First-principles data

Compound, Theory, Remark, Result
La0.5Bi0.5Al0.25Sc0.75O3/NaSbO3 on SrTiO3(001), a dielectric-dependent hybrid + SOC, this method failed a lab check: barrier for electrons, conduction band offset of NaSbO3 with respect to La0.5Bi0.5Al0.25Sc0.75O3 -1.89 eV
In0.625Al0.1875Ga0.1875As/In0.375Al0.625As0.875Sb0.125 heterojunction on InP(001), HSE06 + SOC, -, conduction band offset of In0.375Al0.625As0.875Sb0.125 with respect to In0.625Al0.1875Ga0.1875As 0.520 eV; valence band offset of In0.625Al0.1875Ga0.1875As with respect to In0.375Al0.625As0.875Sb0.125 0.0202 eV; computed Eg(In0.625Al0.1875Ga0.1875As) 0.856 eV; computed Eg(In0.375Al0.625As0.875Sb0.125) 1.40 eV
GaAs1−xSbx (x = 0.6875)/In0.1875Al0.75Ga0.0625As heterojunction on In0.232Ga0.768As(001), HSE06 + SOC, -, conduction band offset of In0.1875Al0.75Ga0.0625As with respect to GaAs0.3125Sb0.6875 0.0165 eV; valence band offset of GaAs0.3125Sb0.6875 with respect to In0.1875Al0.75Ga0.0625As 1.18 eV; computed Eg(GaAs0.3125Sb0.6875) 0.731 eV; computed Eg(In0.1875Al0.75Ga0.0625As) 1.93 eV
NaTaxSb1−xO3 (x = 0.25)/PbSnO3 heterojunction on GdScO3(001), a dielectric-dependent hybrid + SOC, this method failed a lab check: barrier for electrons, conduction band offset of PbSnO3 with respect to NaTa0.25Sb0.75O3 0.425 eV
BiAlO3/NaSbO3 on NdGaO3(001), a dielectric-dependent hybrid + SOC, this method failed a lab check: barrier for electrons, conduction band offset of NaSbO3 with respect to BiAlO3 -0.580 eV
AlxGa1−xN (x = 0.6875)/AlN heterojunction on GaN(0001), HSE06 + SOC, -, conduction band offset of AlN with respect to Al0.6875Ga0.3125N 0.552 eV; computed Eg(Al0.6875Ga0.3125N) 4.45 eV; computed Eg(AlN) 5.08 eV
InAs1−xSbx (x = 0.0625)/AlAs1−xSbx (x = 0.4375) heterojunction on InAs(001), HSE06 + SOC, -, conduction band offset of AlAs0.5625Sb0.4375 with respect to InAs0.9375Sb0.0625 1.00 eV; valence band offset of InAs0.9375Sb0.0625 with respect to AlAs0.5625Sb0.4375 0.0770 eV; computed Eg(InAs0.9375Sb0.0625) 0.212 eV; computed Eg(AlAs0.5625Sb0.4375) 1.29 eV
β-Al0.75In0.25GaO3/β-Al1.5In0.25Ga0.25O3 on β-AlGaO3(−201), a dielectric-dependent hybrid + SOC, -, conduction band offset of β-Al1.5In0.25Ga0.25O3 with respect to β-Al0.75In0.25GaO3 0.533 eV; computed Eg(β-Al0.75In0.25GaO3) 5.64 eV; computed Eg(β-Al1.5In0.25Ga0.25O3) 6.39 eV
InxGa1−xAs (x = 0.9375)/In0.6875Al0.3125As0.375P0.625 heterojunction on In0.75Al0.25As(001), HSE06 + SOC, -, conduction band offset of In0.6875Al0.3125As0.375P0.625 with respect to In0.9375Ga0.0625As 0.695 eV; valence band offset of In0.9375Ga0.0625As with respect to In0.6875Al0.3125As0.375P0.625 0.336 eV; computed Eg(In0.9375Ga0.0625As) 0.333 eV; computed Eg(In0.6875Al0.3125As0.375P0.625) 1.36 eV
In0.875Ga0.125As/Al0.625Ga0.375As0.625Sb0.375 on In0.375Al0.625As(001), HSE06 + SOC, -, conduction band offset of Al0.625Ga0.375As0.625Sb0.375 with respect to In0.875Ga0.125As 1.11 eV; valence band offset of In0.875Ga0.125As with respect to Al0.625Ga0.375As0.625Sb0.375 0.114 eV; computed Eg(In0.875Ga0.125As) 0.376 eV; computed Eg(Al0.625Ga0.375As0.625Sb0.375) 1.60 eV
In0.625Al0.25Ga0.125As/GaAs1−xSbx (x = 0.125) heterojunction on InP(001), HSE06 + SOC, -, conduction band offset of GaAs0.875Sb0.125 with respect to In0.625Al0.25Ga0.125As 0.0136 eV; valence band offset of In0.625Al0.25Ga0.125As with respect to GaAs0.875Sb0.125 -0.369 eV; computed Eg(In0.625Al0.25Ga0.125As) 0.924 eV; computed Eg(GaAs0.875Sb0.125) 0.569 eV
InxGa1−xAs (x = 0.6875)/In0.75Al0.25As0.75Sb0.25 heterojunction on In0.75Al0.25As(001), HSE06 + SOC, -, conduction band offset of In0.75Al0.25As0.75Sb0.25 with respect to In0.6875Ga0.3125As 0.353 eV; valence band offset of In0.6875Ga0.3125As with respect to In0.75Al0.25As0.75Sb0.25 -0.185 eV; computed Eg(In0.6875Ga0.3125As) 0.405 eV; computed Eg(In0.75Al0.25As0.75Sb0.25) 0.572 eV